Computed values

[PBEsol] CdI3 (#5), +0.8% biaxial strain in the (100) plane: directional harmonic mean hole mass ⟨1/m_h*⟩⁻¹ = 1.299 m₀, median energy of optical transitions = 4.602 eV, strain energy per atom = 0.115 meV per atom, mean in-plane stress σ_∥ (positive = tensile) = 0.094 GPa
[PBEsol] Al3Sc2In2N7 (#139), -0.75% biaxial strain in the (001) plane: directional harmonic mean hole mass ⟨1/m_h*⟩⁻¹ = 0.514 m₀, strain energy per atom = 1.496 meV per atom, mean in-plane stress σ_∥ (positive = tensile) = -2.917 GPa